We ran r²SCAN on Mo3CrB4 in Amm2 and found that its real part of the relative permittivity at 633 nm is -3.4 and its imaginary part of the dielectric function at 633 nm is 23.
We ran r²SCAN on SrLa2Rh2 in C2/m and found that its real part of the relative permittivity at 633 nm is 2.3 and its imaginary part of the dielectric function at 633 nm is 15.
When tetragonal Sc₂Ru₅SnB₂ in P4/mbm is calculated with r²SCAN, the real part of the relative permittivity at 633 nm is 4.7 and the imaginary part of the dielectric function at 633 nm is 11.
We ran r²SCAN on tetragonal CeFeSi in P4/nmm and found that its real part of the relative permittivity at 633 nm is 0.07 and its imaginary part of the dielectric function at 633 nm is 16.
We ran r²SCAN on orthorhombic Yb₂PdGe₆ in Amm2 and found that its real part of the relative permittivity at 633 nm is -5.8 and its imaginary part of the dielectric function at 633 nm is 18.
We ran r²SCAN on NiCuZn6 in I4/mmm and found that its real part of the relative permittivity at 633 nm is -1.8 and its imaginary part of the dielectric function at 633 nm is 22.
When cubic Ce₆Mg₂₃Ge in Fm3̄m is calculated with r²SCAN, the real part of the relative permittivity at 633 nm is -6.9 and the imaginary part of the dielectric function at 633 nm is 18.
When orthorhombic SrAg₁₀Ga₂ in Fmmm is calculated with r²SCAN, the real part of the relative permittivity at 633 nm is -19 and the imaginary part of the dielectric function at 633 nm is 11.
When Zr4Al3 in P6/mmm is calculated with r²SCAN, the real part of the relative permittivity at 633 nm is -4.3 and the imaginary part of the dielectric function at 633 nm is 26.
We ran r²SCAN on monoclinic Ag₃Au₂Bi₂ in C2/m and found that its real part of the relative permittivity at 633 nm is -12 and its imaginary part of the dielectric function at 633 nm is 24.
When tetragonal TaV₂Sb in P4₂/mmc is calculated with r²SCAN, the real part of the relative permittivity at 633 nm is 4.2 and the imaginary part of the dielectric function at 633 nm is 32.
We ran r2SCAN+rVV10 on rhombohedral CaSn₂As₂ in R3̄m and found that its real part of the relative permittivity at 633 nm is 19 and its imaginary part of the dielectric function at 633 nm is 14.
We ran r²SCAN on tetragonal MgMnAu₂ in P4/mmm and found that its real part of the relative permittivity at 633 nm is -6.4 and its imaginary part of the dielectric function at 633 nm is 19.
When hexagonal La₂RhAl₃ in P6₃/mmc is calculated with r²SCAN, the real part of the relative permittivity at 633 nm is 1.2 and the imaginary part of the dielectric function at 633 nm is 25.
We ran r²SCAN on hexagonal CaPd₆Sn in P6̄m2 and found that its real part of the relative permittivity at 633 nm is -7.7 and its imaginary part of the dielectric function at 633 nm is 18.
We ran r2SCAN+rVV10 on monoclinic La₄CTe₂S in P2/m and found that its real part of the relative permittivity at 633 nm is 3.0 and its imaginary part of the dielectric function at 633 nm is 4.2.